First-principles data

Crystal & Case & Theory & Remark & Core-level Ir 4f7/2 binding energy (from the Fermi level, calibrated to one measured line) [eV] & Core-level Ir 4f7/2 binding-energy shift (relative to the substrate's own line) [eV] \\
\hline
bare Ir(111) slab & surface Ir atom (bonded to 9 Ir, and to Mo of the adsorbate; 0.1 Å above the adsorbate-free surface's top heavy atom) beside the adsorbed product of the step MoO2Cl2 → MoO2Cl* + Cl*, surface coverage 0.98 nm⁻² & RPBE ΔSCF on r2SCAN+rVV10 geometries & its lab check passed, but had no case like this; the product may have lower forms & 60.58 & -0.23 \\